Computed values

When the (100) face of MgLaRhGe₂ (I4̄m2) (8.3 Å slab) is calculated with r²SCAN+SOC (remark: doubtful: it includes the strain energy of another functional's geometry), the γ_surf is 1.30 J/m^2.
We ran TASK on the (112̄0) face of CuHfNS (R3̄m) (9.0 Å slab) and found that its VBM depth below vacuum is 4.90 eV.